formula, functional, remark, result
"SiGe (96.875% Ge)–GaAs heterointerface, pseudomorphic on GaAs(110)", HSE06 with spin–orbit coupling, -, VBM of Si0.03125Ge0.96875 relative to GaAs 0.568 eV; calculated bandgap of Si0.03125Ge0.96875 0.720 eV; calculated bandgap of GaAs 1.304 eV
"ZnO–MgZnO (31.25% Mg) heterointerface, pseudomorphic on Mg0.1875Zn0.8125O(0001)", HSE06 with spin–orbit coupling, this method failed a lab check: barrier for holes, VBM of ZnO relative to Mg0.3125Zn0.6875O 0.265 eV
"LaScO3–Y0.5Bi0.5InO3 heterointerface, pseudomorphic on LaInO3(001)", a dielectric-dependent hybrid with spin–orbit coupling, -, VBM of LaScO3 relative to Y0.5Bi0.5InO3 -0.522 eV; calculated bandgap of LaScO3 6.049 eV; calculated bandgap of Y0.5Bi0.5InO3 4.164 eV
"GaSb–CdSe heterointerface, pseudomorphic on CdSe(110)", HSE06 with spin–orbit coupling, -, VBM of GaSb relative to CdSe 1.482 eV; calculated bandgap of GaSb 0.577 eV; calculated bandgap of CdSe 1.387 eV
"GaAsP (37.5% P)–ZnSSe (93.75% Se) heterointerface, pseudomorphic on Ge(110)", HSE06 with spin–orbit coupling, -, VBM of GaAs0.625P0.375 relative to ZnS0.0625Se0.9375 0.856 eV; calculated bandgap of GaAs0.625P0.375 1.552 eV; calculated bandgap of ZnS0.0625Se0.9375 2.328 eV
"SrSn0.75Ti0.25O3–PbTiO3 heterointerface, pseudomorphic on PbTiO3(001)", a dielectric-dependent hybrid with spin–orbit coupling, -, VBM of SrSn0.75Ti0.25O3 relative to PbTiO3 -1.581 eV; calculated bandgap of SrSn0.75Ti0.25O3 5.407 eV; calculated bandgap of PbTiO3 2.467 eV
"AlGaAs (81.25% Al)–ZnS0.1875Se0.6875Te0.125 heterointerface, pseudomorphic on Ge(110)", HSE06 with spin–orbit coupling, -, VBM of Al0.8125Ga0.1875As relative to ZnS0.1875Se0.6875Te0.125 0.436 eV; calculated bandgap of Al0.8125Ga0.1875As 1.959 eV; calculated bandgap of ZnS0.1875Se0.6875Te0.125 2.139 eV
"AgTaO3–CaHfO3 heterointerface, pseudomorphic on SrTiO3(001)", a dielectric-dependent hybrid with spin–orbit coupling, -, VBM of AgTaO3 relative to CaHfO3 0.887 eV; calculated bandgap of AgTaO3 3.285 eV; calculated bandgap of CaHfO3 6.712 eV
"AlGaAs (50% Al)–Hg0.1875Zn0.8125S0.375Se0.625 heterointerface, pseudomorphic on Ge(110)", HSE06 with spin–orbit coupling, -, VBM of Al0.5Ga0.5As relative to Hg0.1875Zn0.8125S0.375Se0.625 0.769 eV; calculated bandgap of Al0.5Ga0.5As 1.941 eV; calculated bandgap of Hg0.1875Zn0.8125S0.375Se0.625 1.920 eV
"AlSb–Hg0.0625Mg0.9375Se0.8125Te0.1875 heterointerface, pseudomorphic on InAs(110)", HSE06 with spin–orbit coupling, -, VBM of AlSb relative to Hg0.0625Mg0.9375Se0.8125Te0.1875 1.762 eV; calculated bandgap of AlSb 1.362 eV; calculated bandgap of Hg0.0625Mg0.9375Se0.8125Te0.1875 2.656 eV
β-Al1.5In0.5O3/β-Al1.5In0.25Ga0.25O3 on β-Ga2O3(010), a dielectric-dependent hybrid with spin–orbit coupling, this method failed a lab check: barrier for holes, VBM of β-Al1.5In0.5O3 relative to β-Al1.5In0.25Ga0.25O3 -0.057 eV
"ZnSTe (31.25% Te)–GaAs heterointerface, pseudomorphic on GaAs(110)", HSE06 with spin–orbit coupling, -, VBM of ZnS0.6875Te0.3125 relative to GaAs -0.566 eV; calculated bandgap of ZnS0.6875Te0.3125 1.954 eV; calculated bandgap of GaAs 1.304 eV